First-principles data

formula, system, method, remark, difference in gas-referenced transition-state energy between the covered and clean surfaces (covered − clean) [eV]
the reaction CH3CH2OH* → CH3CH2O* + H* on Ru(0001) precovered with 2.5 acac per nm², "1.59 nm² cell, acac: acetylacetonate", optB88-vdW//rev-vdW-DF2, "the same calculation in rev-vdW-DF2 missed its lab check on clean surfaces' barriers; the barrier may be too high, as the path starts above the reactants' lowest state; the clean surface's cell may differ in width", 0.05
Si3H8* dissociation into SiH3SiH2SiH2* and H* on Si-terminated Mo3Si(110) with 8.9 preadsorbed Cl atoms per nm², lateral cell area: 1.35 nm², r2SCAN+rVV10//rev-vdW-DF2, "the same calculation in rev-vdW-DF2 missed its lab check on clean surfaces' barriers; the barrier may be too high, as the path starts above the reactants' lowest state; the saddle has no imaginary mode on a rigid slab; the layer rearranges into a higher form than its reference, and a lower one may exist; the barrier may be too low, as DFT didn't follow the whole path; it binds differently on the clean surface", 3.26
dissociation CH3CH2OH* → CH3CH2O* + H* on the Mo(110) surface precovered with 1.1 toluene molecules per nm², lateral cell area: 1.75 nm², r2SCAN+rVV10//rev-vdW-DF2, the same calculation in rev-vdW-DF2 missed its lab check on clean surfaces' barriers; the clean surface's cell may differ in width, 0.06
reaction RhCp(CO)2* + O* → Rh(cyclo[CCHCHCHCH])(CO)2* + OH* on Rh(211) precovered with 7.9 O per nm², lateral cell area: 1.78 nm², rev-vdW-DF2, "this method missed its lab check on clean surfaces' barriers; the barrier may be too high, as the path starts above the reactants' lowest state; the layer rearranges into a higher form than its reference, and a lower one may exist; the clean surface's cell may differ in width", 3.58
the reaction SiH3Cl* → SiH3* + Cl* on Co/Si-terminated CoSi(100) precovered with 3.2 Me-amd per nm², "1.56 nm² cell, Me-amd: N,N'-dimethylacetamidinate", RPBE//rev-vdW-DF2, the layer has a lower arrangement that the search missed; the clean surface's cell may differ in width, 2.18
reaction Ir(EtCp)(chd)* + O* → Ir(EtCp)* + cyclo[CH(O)CHCH2CH2CHCH]* on Ir(111) precovered with 7.4 O per nm², "1.61 nm² cell, chd: 1,3-cyclohexadiene", RPBE//rev-vdW-DF2, the clean surface's value is doubtful; DFT didn't follow the whole path; it binds differently on the clean surface; the clean surface's cell may differ in width, 1.26
TaI2* dissociation into TaI* and I* on Al-terminated Al3Ta(110) with 9.3 preadsorbed C atoms per nm², lateral cell area: 1.4 nm², r2SCAN+rVV10//rev-vdW-DF2, "the same calculation in rev-vdW-DF2 missed its lab check on clean surfaces' barriers; the layer has a lower arrangement that the search missed; the surface itself rearranges; counts from the reactant's rearranged layer; the top may be too high, as its layer is in a higher form than the reactant's; the search may have missed a lower arrangement of the layer; may include a further rebuilding of the surface", -2.27
reaction SiCl* + H* → HCl* + Si* on Si-terminated tetragonal WSi2(112) precovered with 14.5 O per nm², lateral cell area: 1.24 nm², RPBE//rev-vdW-DF2, "the layer has a lower arrangement that the search missed; the barrier may be too high, as the path starts above the reactants' lowest state; the surface itself rearranges; the layer rearranges into a higher form than its reference, and a lower one may exist; may include a further rebuilding of the surface; the clean surface was searched harder than the layer", 2.27